crystal, space group, system, theory, wire-grid polarizer extinction ratio at 365 nm [dB], transmittance of the wire-grid polariser at a wavelength of 365 nm [%]
IrSbTe, P213, "gap: HSE06, wavelength: 365, period: 100, width: 30, height: 150", "Meep, on r²SCAN with the gap of HSE06", 52.4, 54
cubic dititanium carbide, Fd-3m, -, "Meep, on r²SCAN", 26.8, 66